DFT results

Formula; System; Functional; Remark; Energy of substitution [eV]
alpha-UH2O4; U-site Np (Np_U), 1 out of 8; r²SCAN; doubtful: it includes the strain energy of another functional's geometry; 1.12